Simulation summary

- threefold-coordinated Si atom (C_3≡Si•) near the interface of SiO₂ on polar 4H-SiC faces, 0.8 Å into the 4H-SiC from interface 1, the Si face, (0001), of 4H-SiC against SiO2, total charge 0, reaction: among the atoms of Si-H + H2S, a step that breaks Si-H and S-H and forms Si-H, Si-S and O-H: r2SCAN (remark: one path at one site in one model; a more direct path may be much lower; not checked against measurements) energy of the transition state relative to the neutral passivated site alone and H2S in the gas 2.14 eV